Simulation summary

(11-20)-oriented intermetallic Co2NiAl3 surface (P3m1), 6.7-Å-thick slab; GGA-PBEsol; magnetic moment per atom 0.44 Bohr magnetons per atom
intermetallic GdCoPb3 (Fmm2); GGA-PBEsol; magnetic moment per atom 1.38 Bohr magnetons per atom
KNa2PO3S (Cm), neutral vacant sulfur site, vs. pure elements, 32 atoms/cell; GGA-PBEsol; formation enthalpy 2.99 eV
intermetallic Pd6NiAu2Sn6 (P3m1), gallium substituting for tin (site 4 of 6), 1/18 substitution; HSE (remark: doubtful); substitution energy E_sub -0.37 eV